Calculated properties

In$_2$S$_3$ (#141)
functional: PBEsol+D3
remark: doubtful: it includes the strain energy of another functional's geometry
energy of formation: -0.7 eV/atom
measured: formation enthalpy = -85 kcal/mol (298 K)

TiZrO$_4$ (#51), -4.5% biaxial strain in the (001) plane
functional: PBEsol
longest distance from Zr to its first shell of neighbours: 2.239 Å
strain normal to the (001) plane: 6.694 %